Simulation summary

palmierite-type strontium orthovanadate, Sr-site Nb (10-fold site), 1 in 6 by mBEEF => net spin moment of the cell 3 μB, largest spin moment on one atom 1.920 μB
WO3 (tungsten(VI) oxide) (space group Pm-3m), W-site Re, 11.1% Re by DFT (LDA) (remark: doubtful) => net spin moment of the cell 0.004 μB, largest spin moment on one atom 0.000 μB
TiCrAgS4 (space group I2_12_12_1), Ti-site Bi, 1 in 4 by PBEsol+U (remark: doubtful: the moment doesn't fit the electron count, so bands are partly filled on this k-mesh) => net spin moment of the cell 11.15 μB, largest spin moment on one atom 3.206 μB
Mg2SiO4 (space group P-3m1), Be substituting for Si, 1 in 6 by PBEsol+SOC => net spin moment of the cell 1.999 μB, largest spin moment on one atom 0.414 μB, largest orbital moment on one atom, in size 0.031 μB
tetragonal potassium niobium oxide, Nb-site Co, 16.7% Co by AM05 => net spin moment of the cell 1.96 μB, largest spin moment on one atom 1.048 μB
ZrSnPt2S8 (space group P3m1), neutral Li interstitial, 36-atom cell by rev-vdW-DF2 (remark: doubtful) => net spin moment of the cell 0.236 μB, largest spin moment on one atom 0.033 μB
chalcopyrite CdSiAs2 (space group I-42d), V substituting for Cd, 1 in 8 by DFT-r2SCAN => net spin moment of the cell 3.002 μB, largest spin moment on one atom 2.510 μB
K3NaCu2As2 (space group Pm), neutral As interstitial, 32-atom cell by SOGGA11 (remark: doubtful) => net spin moment of the cell 0.498 μB, largest spin moment on one atom 0.064 μB